compound, case, method, result
[MgCl(OH)(H2O)4]⁰(aq), singlet octahedral complex, ωB97M-V/SMD//B3LYP-D4 with no outer waters, q_IAO(Mg) 1.63 e; net charge on the Cl ligand from IAO population analysis -0.88 e; ⟨q_IAO⟩ of the H₂O ligands 0.04 e; IAO charge on the hydroxide ligand -0.90 e; maximum hydrogen IAO charge 0.429 e
[Mg(NO3)(H2O)5]⁺(aq), "octahedral, singlet, ligand bound by 1 O; ligand, in any protonation state: nitrate", ωB97M-V/SMD//B3LYP-D4 with no outer waters, q_IAO(Mg) 1.66 e; total IAO charge on coordinated NO3 -0.88 e; ⟨q_IAO⟩ of the H₂O ligands 0.04 e; maximum hydrogen IAO charge 0.437 e
aqueous [Mg(C2H4NO2)(H2O)4]⁺, "octahedral, singlet, ligand bound by 1 amine N and 1 carboxyl O; ligand, in any protonation state: glycinate", ωB97M-V/SMD//B3LYP-D4 with no outer waters, q_IAO(Mg) 1.65 e; intrinsic atomic orbital charge on the glycinate ligand -0.87 e; ⟨q_IAO⟩ of the H₂O ligands 0.05 e; maximum hydrogen IAO charge 0.435 e
[Mg(C2H3O2)(H2O)5]⁺(aq), "octahedral, singlet, ligand bound by 1 carboxyl O; ligand, in any protonation state: acetate", ωB97M-V/SMD//B3LYP-D4 with no outer waters, q_IAO(Mg) 1.65 e; intrinsic atomic orbital charge on the acetate ligand -0.81 e; ⟨q_IAO⟩ of the H₂O ligands 0.03 e; maximum hydrogen IAO charge 0.434 e